Simulation summary

Hf3Se4Te2 (P3m1, #156) was studied in r2SCAN+D3(BJ), where its E_f equals -1.4 eV per atom.

Hf3Zr3As3PN2 (Cm, #8) was studied in PET-OMAD-S (machine-learned potential), where its E_f equals -1.4 eV per atom.